Simulation summary

PBEsol on HSE06 geometries predicts that the point defect Li_In in bixbyite In2O3 (space group Ia-3, no. 206) (charge -1, spin 1/2, on the In site with 6 O at a mean 2.19 Å, about C1 symmetry, nucleus: In with 6 O at 2.13 to 2.28 Å, 4.77 Å from the atom with the most spin) (remark: this charge is never the stable one) has a CQ(¹¹⁵In) of -93.0 MHz and a spin density integrated over the atom's Voronoi cell of 0.002 electrons.